Compound & Case & Functional & Remark & Excess length normal to the domain wall [pm] \\
\hline
180° ferroelectric domain wall lying in the (21-30) plane of wurtzite ZnS & IDB*, kink density 1 per 2.5 cells, wall displacement via kink migration, ε_xx = ε_yy = +4% with z along the polar axis & r2SCAN+rVV10 & this method missed its lab check & 9 \\
180° ferroelectric domain wall lying in the (31-40) plane of wurtzite ZnO & IDB*, kink density 1 per 3.5 cells, wall displacement via kink migration, ε_xx = ε_yy = -1% with z along the polar axis & r2SCAN+rVV10 & this method missed its lab check & 8 \\
180° ferroelectric domain wall lying in the (10-10) plane of wurtzite GaN & zigzag 180° wall with IDB* atomic structure, +4% biaxial strain ⊥ P_s & r2SCAN+rVV10 & this method missed its lab check & 5 \\
180° ferroelectric domain wall lying in the (11-20) plane of wurtzite MgSe & IDB in the armchair configuration & r2SCAN+rVV10 & this method missed its lab check & 9 \\
180° ferroelectric domain wall lying in the (31-40) plane of wurtzite InN & IDB*, kink density 1 per 3.5 cells, wall displacement via kink migration, ε_xx = ε_yy = +2% with z along the polar axis & r2SCAN+rVV10 & this method missed its lab check; one structure has almost no gap & 7 \\
the 180° domain wall on (31-40) in wurtzite MgTe & an IDB* with a kink every 3½ cells, whose step moves those kinks, at -3% biaxial strain across the polar axis & r2SCAN+rVV10 & this method missed its lab check & 9 \\
180° ferroelectric domain wall lying in the (11-20) plane of wurtzite GaP & armchair inversion domain boundary, -3% biaxial strain perpendicular to the c axis & r2SCAN+rVV10 & this method missed its lab check & 8 \\
the 180° domain wall on (31-40) in wurtzite BN & an IDB* with a kink every 3½ cells, whose step moves those kinks, at -4% biaxial strain across the polar axis & r2SCAN+rVV10 & this method missed its lab check & 2 \\
180° ferroelectric domain wall lying in the (21-30) plane of wurtzite LiI & kinked IDB*, kink spacing 2½ cells, migrating by kink motion & r2SCAN+rVV10 & this method missed its lab check & 7 \\
180° ferroelectric domain wall lying in the (10-10) plane of wurtzite CdSe & zigzag 180° wall with IDB* atomic structure, +3% biaxial strain ⊥ P_s & r2SCAN+rVV10 & this method missed its lab check & 10 \\
180° ferroelectric domain wall lying in the (11-20) plane of wurtzite AgI & armchair inversion domain boundary, -3% biaxial strain perpendicular to the c axis & r2SCAN+rVV10 & this method missed its lab check & -25 \\
the 180° domain wall on (11-20) in wurtzite AlN & the armchair inversion boundary, at +4% biaxial strain across the polar axis & r2SCAN+rVV10 & this method missed its lab check & 4 \\